Computed values

When the band of the O-H stretch of weakly hydrogen-bonded OH bonded to Si (the lower in wavenumber of 2 such; one mode per cell) at the reacting site before the step Hf-O-H* + TiCl4 → Hf-O-TiCl3* + HCl (earlier: HfCl4 binds at O-H and loses Cl as HCl, then H2O replaces the grafted group's Cl with OH, releasing HCl (three times)) on α-cristobalite SiO2(101) with 4.9 single silanols per nm² (1.6 nm² cell) is calculated with PBEsol (remark: not checked against measurements; rough, from few k-points), the in-plane infrared intensity I<sub>x</sub> + I<sub>y</sub> per cell is 520 km/mol.